BeCdSe2 (I-42d, No. 122), (110) facet, film thickness 4.0 Å; PBEsol; ionization potential (IP): 6.17 eV
Co3Si (I4/mcm, No. 140); r²SCAN; D(E) averaged from about 0.4 eV below to about 0.4 eV above EF: 0.974 states/eV per atom; spin polarization near the Fermi level: -64.83 %; maximum spin magnetic moment on a single atom: 1.318 μ_B
Sc5NO5 (C2/m, No. 12), point defect V_Sc^{×} (site 3 of 3), pure-element reservoirs, 33-atom supercell; vdW-DF (remark: doubtful: it includes the strain energy of another functional's geometry); energy of formation: 2.07 eV
Cd3Zn2Te3Se2 (Cm, No. 8); Stillinger-Weber (force field); atomic volume: 29.1 A^3/atom
TiRh2Sn (I4/mmm), (100) surface, 8.2 Å film; vdW-DF3-opt2; D(E) averaged from about 0.2 eV below to about 0.2 eV above EF: 0.826 states/eV per atom
Ta2NbGe2 (P4/mbm, No. 127); r²SCAN; formation energy: -0.36 eV per atom
Mg2Cd4ZnSe7 (R3m), neutral Mg vacancy (site 2 of 2), 42-atom cell; PBEsol (remark: doubtful: the moment doesn't fit the electron count, so bands are partly filled on this k-mesh); calculated largest spacing between adjacent energy levels near the Fermi level: 0.744 eV; calculated E_LUMO − E_HOMO: 0.000 eV
LiOH (lithium hydroxide) (P4/nmm, No. 129), point defect V_O^{×}, pure-element reservoirs, 24-atom supercell; rVV10; energy of formation: 4.31 eV
Mn2FePtNiPd7 (Cm, No. 8); HSE12s (remark: doubtful: it includes the strain energy of another functional's geometry); ΔH_mix relative to Mn2FePtNi8 (Cm) and Mn2FePtPd8 (Cm): -63.93 meV/atom
InAlPAs (P-4m2, No. 115); HSE06; calculated largest spacing between adjacent energy levels near the Fermi level: 1.961 eV; calculated E_LUMO − E_HOMO: 1.961 eV
MoSTe (Pnma, No. 62), point defect Bi_Te, site fraction 1/8; r²SCAN+D3(BJ); cell parameter a: 14.01 Å; unit-cell parameter b: 3.314 Å; c-axis lattice parameter: 5.737 Å; average bond length at the dopant site (3 nearest neighbors): 2.878 Å; volume change per atom: 0.032 %
MoCu3Te4 (P-43m, No. 215), point defect V_Te^{×}, 32-site supercell; PBEsol+DMFT; largest paramagnetic-state d-shell local moment at long times: 0.721 μ_B; max. d-shell μ_inst: 1.956 μ_B
KTi2F7 (Cmmm, No. 65), point defect Ti_i^{×}, pure-element reservoirs, 30-atom supercell; vdW-DF2 (remark: doubtful: it includes the strain energy of another functional's geometry); energy of formation: 2.21 eV
NbW3S8 (R-3m); GFN1-xTB (tight binding); D(E) averaged from about 0.4 eV below to about 0.4 eV above EF: 0.502 states/eV per atom
La2Ir3PdAl4 (P-4m2, No. 115), point defect Al_Pd^{×}, 40-site supercell; OFR2; D(E) averaged from about 0.4 eV below to about 0.4 eV above EF: 0.652 states/eV per atom
Sc12TiAl3 (P4/mmm, No. 123), point defect V_Al^{×} (site 1 of 2), pure-element reservoirs, 32-atom supercell; PET-OMat-S (machine-learned potential); energy of formation: 3.02 eV
Sr8ZnBi5 (I-4), neutral Sr interstitial, 28-atom cell; PBEsol (remark: doubtful: a label or description may not fit the structure that was computed); D(E) averaged from about 0.4 eV below to about 0.4 eV above EF: 0.367 states/eV per atom
AuAg2In (I-4m2, No. 119), (100) facet, film thickness 4.2 Å; HSE06; work function Φ: 4.23 eV
Al2PSb (Pmc2_1, No. 26), (110) facet, film thickness 10.6 Å; PBEsol; calculated electronic band gap: 1.27 eV
Rb2SeBr4 (I4/mmm), S substituting for Br, 1 in 16; r²SCAN; cell spin magnetic moment: 1 μ_B; maximum spin magnetic moment on a single atom: 0.283 μ_B
PtCoO2 delafossite, Na substituting for Co, 1 in 7; PBEsol; substitution energy: 0.66 eV
Cd6Hg2PS7 (Imm2, No. 44), dopants far apart; r²SCAN+D3(BJ)-ATM (remark: doubtful: it includes the strain energy of another functional's geometry); defect–defect interaction energy (negative if attractive): -0.579 eV
Al2GeO5 (Cmcm), (001) surface, 4.7 Å film; PBEsol; ionization potential (IP): 5.69 eV
MgHN (Ama2, No. 40), (110) facet, film thickness 8.8 Å; HISS; calculated minimum direct band gap: 4.100 eV
BeCdHgTe3 (Cm, No. 8), (010) facet, film thickness 10.9 Å; PBEsol; calculated minimum direct band gap: 1.297 eV
RbKNaSb (F-43m, No. 216), (110) facet, film thickness 14.4 Å; WC; ionization potential (IP): 2.21 eV
Co4Ga3Ge (P4/mmm, No. 123); r²SCAN (remark: doubtful: the average over energy may be far from the value at the Fermi level itself, and can even change the other way); spin polarization near the Fermi level: 20.94 %
AsTe2 (P2_1, No. 4), point defect V_Te^{×} (site 1 of 4), 36-site supercell; PBEsol+D3; calculated E_LUMO − E_HOMO: 0.000 eV
Ge5SeS5 (P1, No. 1); PET-OMat-S (machine-learned potential); S-wave velocity of the polycrystalline material: 2.257 km/s; Debye characteristic temperature from elastic data: 268.2 K
h-tungsten trioxide (P6/mmm, No. 191), point defect Mn_W, with 11.1% manganese; r²SCAN+rVV10; cell spin magnetic moment: 5 μ_B; maximum spin magnetic moment on a single atom: 2.425 μ_B
HfPd3Al2 (P-3m1, No. 164); HSE06; D(E) averaged from about 0.4 eV below to about 0.4 eV above EF: 0.354 states/eV per atom
Cu2HfS2Se (C2/m), (001) surface, 13.3 Å film; HSE12; calculated minimum direct band gap: 1.908 eV